DFT results

Task: estimate the HSEsol result for a vacancy of B next to interstitial H in cubic BAs (F-43m) (in its lowest form at each charge) (remark: not checked against measurements).
Answer: relaxation volume at charge -1, Fermi level at the top of the valence band 0.6 Å³, relaxation volume (charge state -1, electron reservoir at the CBM) 1.6 Å³, lowest (most negative or least positive) strain derivative of the formation energy among defect orientations, (001) biaxial tension, charge state -1, Fermi level at the valence band maximum -41 meV/%, max. slope of formation energy vs. (001) biaxial tensile strain across orientational variants of the defect, q = -1, E_F = VBM 56 meV/%, rate of change of the formation energy with uniaxial-stress tensile strain along [110], q = -1, Fermi energy at the valence band edge, lowest value over orientations -20 meV/% and upper limit over orientations of the formation energy vs. tensile strain slope, uniaxial stress along [110], charge -1, Fermi energy at the valence band edge 57 meV/%

Task: estimate the PBE0-D3(BJ) result for the gas-phase reaction BiMe2(NMe2) → BiMe2 + NMe2.
Answer: reactant Bi-N distance to the leaving group 2.153 Å, total WMBO to the leaving ligand 0.83, inverse compliance constant of the breaking bond 203 N/m, Bader charge of the leaving ligand in the reactant -0.49 e and non-ZPE-corrected dissociation energy to fragments in their unrelaxed geometries 194 kJ mol⁻¹

Task: estimate the rev-vdW-DF2//r²SCAN+rVV10 result for the reaction O-H* + MoOF4 → O-MoOF3* + HF at a full inhibitor layer of (dimethylamino)trimethylsilane (bound by SiMe3(NMe2) + H* → SiC3H9* + C2H7N; 2.8 per nm²), less one molecule per cell, on amorphous SiO2 surface bearing 4.1 OH groups per nm² (lateral cell area: 1.45 nm²) (remark: not checked against measurements; one patch of a glass that a learned potential made; the slab has a lower form).
Answer: apparent activation energy relative to the separated reactants 0.32 eV, transition-state energy relative to the adsorbed state 0.95 eV, inhibitor-induced shift in transition-state energy (inhibited minus uninhibited surface, each at its best site) 0.76 eV, ΔE, separated reactants → adsorbed products -0.38 eV and E(separated products) − E(separated reactants) 0.23 eV

Task: estimate the RPBE//r²SCAN+rVV10 result for the reaction C6H9* + H2O → hexyne + OH* at a full inhibitor layer of 3-hexyne (bound by hexyne → C6H9* + ½ H2; 3.2 per nm²) on clean Ru(0001) surface (lateral cell area: 1.57 nm²) (remark: r2SCAN+rVV10 missed its lab check on layers' densities and losses; a higher saddle may lie on the way).
Answer: transition-state energy relative to the adsorbed state 0.99 eV and apparent activation energy relative to the separated reactants 1.41 eV

Q: What does r²SCAN give for an O atom (of a hydroxyl; neighbours In at 2.24 Å (which has 6 O), In at 2.28 Å (6 O), In at 2.36 Å (6 O); H at 0.974 Å; 0.97 Å from the defect) at interstitial H (charge +1; as a hydroxyl; nearest metals In at 2.5 Å, In at 2.6 Å, In at 2.7 Å, In at 2.9 Å and In at 3.1 Å) in non-crystalline In–Ga–Zn oxide with [In]:[Ga]:[Zn] = 10:1:1 (remark: such values missed their lab check; a learned potential made the glass; includes a lasting rearrangement of the glass)?
A: The ¹⁷O C_Q is -5.85 MHz and the quadrupolar asymmetry is 0.56.

Q: What does rev-vdW-DF2 give for spinel Co3O4 (remark: not checked against measurements; open d shells are described poorly without a U)?
A: The Δ_fH at T = 298 K, harmonic, referenced to Co(s) + O2(g) at p(O2) = 1 bar is -1.155 eV atom⁻¹.

Task: estimate the r²SCAN-D4//ωB97X-D3(BJ) result for the gas-phase dissociative ionization e⁻ + InMe2(CH2Ph) → InMe(CH2Ph)⁺ + CH3 + 2 e⁻ (remark: not checked against measurements).
Answer: thermochemical threshold E_th(0 K) 8.19 eV

Q: What does HSE give for C on the N site in cubic BN (F-43m, No. 216) (minimum-energy configuration at every charge state) (remark: not checked against measurements)?
A: The algebraically smallest eigenvalue of P_ij, the elastic dipole tensor, in the 0 charge state (positive if the crystal expands) is 3.1 eV, the P_2 (q = 0), elastic dipole tensor eigenvalue with P_1 ≤ P_2 ≤ P_3 (positive for expansion) is 6.7 eV and the maximum eigenvalue of the elastic dipole tensor P_ij for q = 0 (positive = expansive) is 6.7 eV.

Q: What does LAK on r²SCAN geometries give for an O atom (bonded to 1 In and 2 Zn; to 2 In and 2 Zn without the defect; 3.87 Å from the defect) at interstitial H (charge +1; as a hydroxyl; nearest metals Zn at 2.4 Å, Zn at 2.6 Å, Zn at 2.6 Å, In at 2.7 Å and In at 2.8 Å) in amorphous In-Zn-O with In:Zn = 1:2 (remark: such values missed their lab check; a learned potential made the glass)?
A: The ¹⁷O C_Q is 2.03 MHz.

Task: estimate the HSE06 on r²SCAN+rVV10 geometries result for GaN with 16.7% cation-site Lu doping in the layered-hexagonal (h-BN-type) phase, layers held planar (ε_xx = ε_yy = +3% referred to the wurtzite phase's (0001) plane, one SQS realization, Ga40Lu8N48) (remark: not checked against measurements).
Answer: highest occupied level with respect to that of the wurtzite film, using the anions for alignment 0.51 eV and E_CBM − E_CBM(wurtzite film), aligned at the anions 0.24 eV

Q: What does HSE06 on r²SCAN geometries give for W-doped SnO2 (P42/mnm, 6.25% of Sn sites substituted, 1.7×10²¹ cm⁻³) (neutral dopants in a periodic supercell, undoped r2SCAN lattice parameters, without SOC) (remark: not checked against measurements; dopant states pin the Fermi level, so the carrier count is an estimate)?
A: The theoretical center of gravity of the majority-spin in-gap impurity band relative to the valence-band maximum is 2.59 eV, the theoretical bottom of the majority-spin impurity band in the band gap, measured from the valence band maximum is 2.46 eV, the theoretical E_top − E_VBM of the majority-spin in-gap impurity band is 2.66 eV, the proportion of majority-spin in-gap impurity band states occupied by electrons is 100 %, the weight of the majority-spin in-gap impurity states on the W site is 73 % and the degree of localisation of the majority-spin in-gap impurity band on the atoms neighbouring W is 7 %.

Task: estimate the HSE06 on r²SCAN+rVV10 geometries result for orthorhombic Pca2_1 Hf0.5Zr0.5O2 with Y and Gd on 3.12% and 3.12% of the cation sites and compensating V_O on 1.56% of the O sites (zero stress, single Hf15Zr15YGdO63 SQS, homogeneous polarization switching via Pbcm, O ions crossing the cation planes) (remark: 4f levels left out).
Answer: theoretical bandgap energy (at the transition state) 4.87 eV

Q: What does CCSD(T)//ωB97X-D3(BJ) give for the electron-induced loss of a singly charged chlorine cation from gas-phase CCl3O leaving neutral COCl2 and 2 free electrons (parent molecule: trichloromethoxy radical) (remark: not checked against measurements)?
A: The thermochemical threshold E_th(0 K) is 12.15 eV.

Q: What does r²SCAN+rVV10 give for a wurtzite AlN(0001) capacitor with short-circuited Al(111) electrodes (single-domain film of 10 cation layers, sharp interfaces, fcc Al electrodes strained to the film lattice, layer 1 at the interface P points away from) (remark: not checked against measurements; an electrode reconstructed)?
A: The out-of-plane polar cation–anion displacement in cation layer 7 is 0.59 Å, the out-of-plane polar cation–anion displacement in cation layer 8 is 0.59 Å, the out-of-plane polar cation–anion displacement in cation layer 9 is 0.59 Å and the out-of-plane polar cation–anion displacement in cation layer 10 is 0.62 Å.

Q: What does r²SCAN+rVV10 on rev-vdW-DF2 geometries give for an ordered monolayer of the alkyne C6H10 (R-C≡CH → RCC* + ½ H2, R = butyl) on bare Cu(100) surface (coverage 4.51 molecules nm⁻², 2 per surface cell) (remark: not checked against measurements)?
A: The reaction energy per molecule relative to the uncoated surface and gas-phase molecules (negative = favorable) is -1.65 eV and the bare-surface work function Φ_0 is 4.65 eV.

Q: What does HSE06 on r²SCAN geometries give for an O atom (neighbours Ga at 1.80 Å (which has 4 O), Zn at 1.90 Å (3 O), Zn at 1.93 Å (4 O); 2.47 Å from the defect) at interstitial H (charge -1; as H on metal; nearest metals Zn at 1.6 Å, Zn at 1.7 Å, Zn at 2.4 Å, Zn at 2.8 Å and Ga at 3.5 Å) in amorphous Ga-Zn-O with Ga:Zn = 2:1 (remark: such values missed their lab check; a learned potential made the glass; usually not the lowest form at this charge; includes a lasting rearrangement of the glass)?
A: The ¹⁷O C_Q is 4.84 MHz and the quadrupolar asymmetry is 0.57.

Q: What does DD-RSH-CAM give for Mg on the Ga site in rhombohedral GaInO4Zn (R3m, No. 160) (remark: a lower state may be missing; this method missed its lab check on levels)?
A: The free-to-bound emission linewidth at 300 K (electron capture in charge state 0) is 0.73 eV.

Q: What does r²SCAN give for wurtzite-type AlN with ytterbium substituted on 33.3% of the cation sites (zero pressure, single Al32Yb16N48 SQS realization, uniform (no nucleation or domain walls) switching through the layered hexagonal structure) (remark: the same calculation in r2SCAN+rVV10 missed its lab check; real films switch at far lower fields)?
A: The intrinsic coercive field from the maximum slope of the switching path, forward is 21.1 MV/cm and the intrinsic coercive field from the maximum slope of the switching path, backward is 21.3 MV/cm.

Q: What does rev-vdW-DF2 give for solid Mg(C2H12B2N)2(thf) (C2H12B2N has SMILES [BH3-][N+]([BH3-])(C)C) (molecular crystal, space group Cc, 2 formula units per primitive cell) (remark: this method missed its lab check on differences between like compounds; this functional's sublimation energies depend on the pseudopotentials)?
A: The static-lattice sublimation energy is 124.2 kJ mol⁻¹, the approximate solid-to-gas enthalpy change at 298 K (static energy change − 2RT) is 119.2 kJ mol⁻¹, the intermolecular cohesive energy (molecules fixed in their crystal conformation) is 130.2 kJ mol⁻¹ and the ΔE_intra (crystal conformation → relaxed gas-phase conformation) is -6.1 kJ mol⁻¹.

Q: What does harmonic transition-state theory on optB88-vdW//rev-vdW-DF2 give for the reaction CHCHO* → HCO* + CH* on Ir(111) (remark: the same calculation in rev-vdW-DF2 missed its lab check on barriers)?
A: The decadic logarithm of the forward rate coefficient in s⁻¹ at 200 °C is 6.1, the decadic logarithm of the forward rate coefficient in s⁻¹ at 300 °C is 7.3, the decadic logarithm of the forward rate coefficient in s⁻¹ at 400 °C is 8.1 and the log10 of the reverse rate coefficient in s⁻¹ per surface site at 300 °C, for unit coverages of the reacting species is 3.4.

Task: estimate the r²SCAN+rVV10 result for lone iridium atom on a free-standing one-layer 1H-WSe2 membrane with a small pore of two neighbouring missing Se columns (remark: not checked against measurements; the top is a crossing of two electronic states; assumes that the spin changes freely; leaving the opening costs more).
Answer: energy barrier for passing through the monolayer from the landing site 0.12 eV and penetration barrier through the sheet from the most stable site 0.43 eV

Task: estimate the r²SCAN+rVV10 result for regular silicon-oxygen bond near the interface of amorphous La2O3 on amorphous SiO2 (2.7 Å into the amorphous SiO2 from interface 1, total charge 0, reaction: Si-O + a free H atom → Si• + H-O) (remark: one path at one site in one model; an end point may not be fully relaxed; may include a change elsewhere in the stack; more than one step, with one saddle converged; not checked against measurements).
Answer: E_a,rev 0.28 eV

Q: What does PBEsol + Landauer transport give for the Σ13 (431)[-111] symmetric tilt grain boundary in CsCl-type RuAl (remark: the same calculation in r2SCAN missed its lab check on pure metals' clean boundaries; its magnetic state is unsure)?
A: The specific resistance is 1.06 fΩ m², the R̄ is 59.2 % and the Landauer conductance per unit area is 0.5586 ×10¹⁵ S/m².

Task: estimate the transition-state theory on optB88-vdW//r²SCAN+rVV10 result for the reaction MoO2Br2 → MoO2Br* + Br* at a full inhibitor layer of bis(dimethylamino)dimethylsilane (bound by SiMe2(NMe2)2 → SiC6H17N2* + ½ H2; 2.0 per nm²), less one molecule per cell, on clean Mo(110) surface (1.54 nm² periodic slab, gas held at 10 Pa) (remark: not checked against measurements; an unconfirmed saddle; other bonds change too; with estimated vibrations).
Answer: log10 of the rate constant of the reverse reaction in s⁻¹ at 400 °C 8.7

Task: estimate the optB88-vdW//rev-vdW-DF2 result for an adsorbed CN layer on Mo–N-terminated β-phase Mo2N(001) (simulation cell of 1.08 nm² in the surface plane) (remark: not checked against measurements; the surface itself rearranges; at best metastable in rev-vdW-DF2; a forced packing, past saturation).
Answer: coverage-dependent average formation energy per adsorbate, θ = 14.8 nm⁻², relative to CH4, NH3 and H2 in the gas phase 3.03 eV

Q: What does RPBE + Boltzmann transport give for tetragonal PPd5Zn (P4/mmm, No. 123) (remark: the same calculation in r2SCAN missed its lab check)?
A: The electron-phonon resistivity at 373 K along [100] is 19.1 μΩ·cm, the ρ_c(373 K), phonon-limited is 16.1 μΩ·cm and the directionally averaged electron-phonon resistivity at 373 K is 18.0 μΩ·cm.

Task: estimate the rev-vdW-DF2 result for the elementary step *Al(N(CH3)2) → *Al + *N(CH3)2 on the Al termination of Al3Ti(110) (remark: this method missed its lab check).
Answer: barrier height from the adsorbed reactant to the transition state 0.66 eV

Q: What does HISS give for O vacancy with 2 added F atoms near the amorphous Al2O3/amorphous SiO2 interface (distance from interface 1 into the amorphous Al2O3: 1.2 Å) (remark: one site in one model; includes a wider rearrangement of the stack; not checked against measurements)?
A: The binding energy of 2 F relative to free atoms (positive = bound), in charge state 0 before and after is 13.43 eV and the binding energy of 2 F relative to free atoms (positive = bound), with the Fermi level at the conduction band minimum of amorphous Al2O3 is 13.43 eV.

Task: estimate the r²SCAN-D4//ωB97X-D3(BJ) result for the gas-phase dissociation ZnMe2(NHMe2) → ZnMe2 + HNMe2 (remark: not checked against measurements).
Answer: ΔE_diss(0 K) 0.41 eV

Task: estimate the r²SCAN result for an In atom (bonded to 5 O; 3.17 Å from the defect) at an O vacancy holding one H (charge -1; as H on metal; the missing O was bonded to 3 In; nearest metals In at 2.1 Å, In at 2.4 Å, In at 2.5 Å, In at 3.2 Å and In at 3.6 Å) in In2O3 in the amorphous state (remark: not checked against measurements; a learned potential made the glass; it may ionize in a larger cell; metals trap two of the electrons, and in HSE06 such forms are almost never as stable as charge +1; includes a lasting rearrangement of the glass; without the cell's charged background, about 0.2 eV higher per unit of positive charge; with the core hole its sign may differ).
Answer: In 1s XPS binding energy shift (initial-state approximation) referenced to the mean of all In sites in the defect-free film 0.03 eV and defect-induced initial-state shift in the In 1s binding energy of the same atom -0.13 eV

Q: What does HSE06 on r²SCAN geometries give for an O atom (bonded to 3 In and 1 Ga; 3.22 Å from the defect) at an O vacancy (charge 0; the missing O was bonded to 3 In and 1 Zn; nearest metals In at 1.7 Å, In at 2.1 Å, Zn at 2.3 Å, In at 2.4 Å and Zn at 3.3 Å) in non-crystalline In–Ga–Zn oxide with [In]:[Ga]:[Zn] = 4:1:1 (remark: such values missed their lab check; a learned potential made the glass; it may ionize in a larger cell)?
A: The ¹⁷O C_Q is 1.92 MHz.

Task: estimate the GGA-PBEsol result for oxygen-deficient antipolar Pbca ZrO2 with cation fractions of 6.25% Y and 6.25% Ga compensated by vacancies at 3.12% of the oxygen positions (no applied stress, one SQS realization with cell contents Zr28Y2Ga2O62) (remark: not checked against measurements).
Answer: shortest axis of the pseudocubic unit cell 5.053 Å, middle pseudocubic lattice parameter 5.099 Å and max(a_pc, b_pc, c_pc) 5.198 Å